Formula  System  Functional  Remark  Result
clean (001)-oriented monoclinic HfO2 surface  Si atom (bonded to 3 H and Si, and to O and Hf of the surface) of intact adsorbed Si2H6, surface coverage 0.95 nm⁻²  r²SCAN ΔSCF on r²SCAN+rVV10 geometries  not checked against measurements; the surface is metastable, as it has a lower form; at best metastable, as a reacted form is lower; a bond of the surface opens  Si 2p3/2 binding energy shift relative to Si bonded to 3 H and Si in gas-phase Si2H6 0.33 eV; Si 2p3/2 BE shift due to initial-state effects (ref. Si bound to 3 H and Si in Si2H6 vapour) 1.99 eV; Si 2p3/2 BE shift due to final-state effects (ref. Si bound to 3 H and Si in Si2H6 vapour) -1.66 eV
bare (111)-oriented copper surface  Si atom (bonded to 3 Cl, and to Cu of the surface) of intact adsorbed SiCl3, surface coverage 1.14 nm⁻²  RPBE ΔSCF on r²SCAN+rVV10 geometries  not checked against measurements  work-function-corrected Si 2p3/2 binding energy shift vs. Si with 4 bonded H neighbours in SiH4 vapour (Φ of the adsorbate-free surface added) -1.02 eV